{"compound": "Cl2 H1 Lu1 O1", "space_group": "P2₁/m, No. 11", "method": "r²SCAN+D4", "lowest optical phonon frequency at Γ [cm⁻¹]": 76, "ω_max(Γ) with LO–TO splitting [cm⁻¹]": 3718}